Computed values

Calculations on the interface between PtTc and HfO2 with r2SCAN (remark: a learned potential made the glass; this method failed a lab check: effective work function on HfO₂) yield an effective work function of 4.60 eV. Calculations on Zr3Pt on amorphous HfSiO4 with r2SCAN (remark: a learned potential made the glass; this method failed a lab check: effective work function on HfO₂) yield an effective work function of 3.89 eV. With r2SCAN, we obtain for the interface between PbW and ZrO2 (remark: a learned potential made the glass; this method failed a lab check: effective work function on HfO₂) an effective work function of 4.21 eV. Calculations on the interface between HfMg and SiO2 with r2SCAN (remark: a learned potential made the glass) yield an effective work function of 3.35 eV, a work function of the parted electrode of 3.33 eV and a unrelaxed work of separation of 1.59 J/m². Calculations on the interface between Cd and HfSiO4 with r2SCAN (remark: a learned potential made the glass; this method failed a lab check: effective work function on HfO₂) yield an effective work function of 4.04 eV. Calculations on the interface between Cu3V and ZrO2 with r2SCAN (remark: a learned potential made the glass; this method failed a lab check: effective work function on HfO₂) yield an effective work function of 4.03 eV. With r2SCAN, we obtain for the interface between FeZr and HfO2 (remark: a learned potential made the glass; this method failed a lab check: effective work function on HfO₂) an effective work function of 3.56 eV. With r2SCAN, we obtain for the interface between V3Sc and Al2O3 (remark: a learned potential made the glass; this method failed a lab check: effective work function on HfO₂) an effective work function of 3.52 eV. With r2SCAN, we obtain for the interface between CdY and HfO2 (remark: a learned potential made the glass; this method failed a lab check: effective work function on HfO₂) an effective work function of 3.35 eV. With r2SCAN, we obtain for the interface between CrY and ZrO2 (remark: a learned potential made the glass; this method failed a lab check: effective work function on HfO₂) an effective work function of 3.57 eV. With r2SCAN, we obtain for the interface between V3W and HfO2 (remark: a learned potential made the glass; this method failed a lab check: effective work function on HfO₂) an effective work function of 3.69 eV. Calculations on the interface between Ni3Nb and SiO2 with r2SCAN (remark: a learned potential made the glass) yield an effective work function of 4.21 eV, a work function of the parted electrode of 4.42 eV and a unrelaxed work of separation of 0.763 J/m². With r2SCAN, we obtain for the interface between TiW and ZrO2 (remark: a learned potential made the glass; this method failed a lab check: effective work function on HfO₂) an effective work function of 3.72 eV. Calculations on the interface between Zr3Sc and Al2O3 with r2SCAN (remark: a learned potential made the glass; this method failed a lab check: effective work function on HfO₂) yield an effective work function of 3.45 eV. Calculations on the interface between Al3Pt and HfO2 with r2SCAN (remark: a learned potential made the glass; this method failed a lab check: effective work function on HfO₂) yield an effective work function of 3.47 eV. With r2SCAN, we obtain for the interface between Fe3Ca and HfO2 (remark: a learned potential made the glass; this method failed a lab check: effective work function on HfO₂) an effective work function of 3.35 eV. Calculations on the interface between HfTi and ZrO2 with r2SCAN (remark: a learned potential made the glass; this method failed a lab check: effective work function on HfO₂) yield an effective work function of 3.69 eV. With r2SCAN, we obtain for CdY on amorphous HfSiO4 (remark: a learned potential made the glass; this method failed a lab check: effective work function on HfO₂) an effective work function of 3.67 eV. With r2SCAN, we obtain for the interface between Nb and Al2O3 (remark: a learned potential made the glass; this method failed a lab check: effective work function on HfO₂) an effective work function of 3.92 eV. With r2SCAN, we obtain for the interface between YSi3 and HfO2 (remark: a learned potential made the glass; this method failed a lab check: effective work function on HfO₂) an effective work function of 3.53 eV. Calculations on HfRe on amorphous ZrO2 with r2SCAN (remark: a learned potential made the glass; this method failed a lab check: effective work function on HfO₂) yield an effective work function of 3.69 eV. Calculations on the interface between Cd3Ta and ZrO2 with r2SCAN (remark: a learned potential made the glass; this method failed a lab check: effective work function on HfO₂) yield an effective work function of 3.87 eV. Calculations on the interface between Mg3Sn and HfO2 with r2SCAN (remark: a learned potential made the glass; this method failed a lab check: effective work function on HfO₂) yield an effective work function of 3.26 eV. With r2SCAN, we obtain for Au3Ba on amorphous HfO2 (remark: a learned potential made the glass; this method failed a lab check: effective work function on HfO₂) an effective work function of 3.52 eV. Calculations on the interface between Ni3Zr and HfO2 with r2SCAN (remark: a learned potential made the glass; this method failed a lab check: effective work function on HfO₂) yield an effective work function of 3.92 eV. Calculations on the interface between Ni3Ta and HfO2 with r2SCAN (remark: a learned potential made the glass; this method failed a lab check: effective work function on HfO₂) yield an effective work function of 4.08 eV. Calculations on the interface between PtSi3 and HfO2 with r2SCAN (remark: a learned potential made the glass; this method failed a lab check: effective work function on HfO₂) yield an effective work function of 3.80 eV. With r2SCAN, we obtain for the interface between Mg3Ba and Al2O3 (remark: a learned potential made the glass; this method failed a lab check: effective work function on HfO₂) an effective work function of 3.31 eV. Calculations on the interface between Mo3In and ZrO2 with r2SCAN (remark: a learned potential made the glass; this method failed a lab check: effective work function on HfO₂) yield an effective work function of 4.06 eV. With r2SCAN, we obtain for the interface between TaZr and ZrO2 (remark: a learned potential made the glass; this method failed a lab check: effective work function on HfO₂) an effective work function of 3.80 eV. Calculations on Zr3Co on amorphous SiO2 with r2SCAN (remark: a learned potential made the glass) yield an effective work function of 3.59 eV, a work function of the parted electrode of 3.24 eV and a unrelaxed work of separation of 2.81 J/m². Calculations on V3Bi on amorphous HfO2 with r2SCAN (remark: a learned potential made the glass; this method failed a lab check: effective work function on HfO₂) yield an effective work function of 3.91 eV.